Calculated properties

When Ni substituting for Ir at the Σ3 (111)[1-10] symmetric tilt grain boundary in CsCl-type IrAl (one solute atom per 0.62 nm²) is calculated with DFT (r2SCAN) (remark: not checked against measurements), the segregation energy from a substitutional site in bulk IrAl (negative if bound) (most stable site) is -0.26 eV.
We ran RPBE on Si substituting for Al at the coincidence interface of IrAl(110) with O-terminated α-quartz SiO2(0001) (one solute atom per 1.27 nm², matched at 10:6 surface cells, rotated by 0°, SiO2 strained by 1.4% and -0.6%) (remark: not checked against measurements; an idealized interface, with no sites tried inside the SiO2; the partner has distorted) and found that its segregation energy from a substitutional site in bulk IrAl (negative if bound) (most stable site) is -1.22 eV.